| compound | symmetry | case | method | result | measured |
|---|---|---|---|---|---|
| FeCrVO7 | C2/m | - | r2SCAN+U | specific capacity Q at full Li insertion 97 mAh/g; average Li intercalation voltage 3.66 V | - |
| MgGa2Se4 | Pc | - | r2SCAN+D3 | average volume per atom 25.0 Å3/atom | - |
| TlTaSe3 | P63mc | - | DFT-PBE | average volume per atom 28.3 Å3/atom | - |
| Ti3Rh | Fm-3m | - | DFT-PBE | theoretical density 6.50 g/cm^3; signed distance to the hull of all other phases (positive above) 102 meV/atom; cohesive energy per atom 5.76 eV per atom; density of states at the Fermi level 0.99 per eV per atom | - |
| Ti4Al3C2 | P3m1 | - | DFT (r2SCAN) | average volume per atom 14.2 Å3/atom | - |
| NbMoO2F4 | I4/m | - | r2SCAN+U | formation energy from the elements -2.86 eV per atom | - |
| hexagonal Na3Bi | P63/mmc | - | DFT (r2SCAN) | formation energy from the elements -0.51 eV per atom | formation enthalpy = -191 kJ/mol |
| RuCdSn4 | I4/mcm | - | DFT (r2SCAN) | theoretical density 8.55 g/cm^3; signed distance to the hull of all other phases (positive above) 52 meV/atom; cohesive energy per atom 3.44 eV per atom; density of states at the Fermi level 0.22 per eV per atom | - |
| Fe2NiGa inverse Heusler alloy | - | - | DFT-PBE | theoretical density 8.36 g/cm^3; signed distance to the hull of all other phases (positive above) 32 meV/atom; cohesive energy per atom 4.47 eV per atom; density of states at the Fermi level 0.51 per eV per atom | - |
| Eu2VBr6 | R-3 | - | DFT-PBE | largest atomic magnetic moment 6.86 μ_B; μ0M 0.59 T; magnetic energy difference ΔE = E_other − EFM (lowest-energy other order) 0.0 meV per magnetic atom | - |
| CsAgI2 | I4/mcm | - | r2SCAN+rVV10 | calculated electronic band gap 3.15 eV | - |
| Na3CuSeCl2 | P4/nmm | - | r2SCAN+rVV10 | average volume per atom 20.4 Å3/atom | - |
| Na2PdH3 | Fmm2 | - | hybrid DFT (HSE06) | calculated electronic band gap 1.74 eV | - |
| ZnSbO2F | P21 | - | HSE06+D3 | magnetic moment per atom 0.00 μB/atom | - |
| RbKO2 | Imm2 | - | hybrid DFT (HSE06) | calculated lowest direct bandgap 3.71 eV | - |
| Ag5Re3O12 | P-4 | spin-paired calculation | DFT (r2SCAN) | formation energy from the elements -1.19 eV per atom | - |
| KSi2BS6 | P1 | - | DFT (r2SCAN) | theoretical density 1.82 g/cm^3; signed distance to the hull of all other phases (positive above) 56 meV/atom; cohesive energy per atom 4.22 eV per atom | - |
| LiBaSb | P63/mmc | - | hybrid DFT (HSE06) | formation energy from the elements -1.11 eV per atom | - |
| GdRhF6 | R-3 | - | DFT (r2SCAN) | theoretical density 5.21 g/cm^3; signed distance to the hull of all other phases (positive above) 80 meV/atom; cohesive energy per atom 4.87 eV per atom | - |
| Pa2GeAsTe2 | P42/mmc | - | DFT-PBEsol | magnetic moment per atom 0.00 μB/atom | - |
| Sr2Gd2O5 | R-3m | - | DFT (r2SCAN) | calculated electronic band gap 4.03 eV | - |
| Li2MnIn | Fm-3m | - | DFT (r2SCAN) | formation energy from the elements -0.15 eV per atom | - |
| Mg3SeBr4 | I212121 | - | DFT-PBE | formation energy from the elements -1.40 eV per atom | - |
| FeOHCl2 | P1 | - | r2SCAN+rVV10 | formation energy from the elements -1.20 eV per atom | - |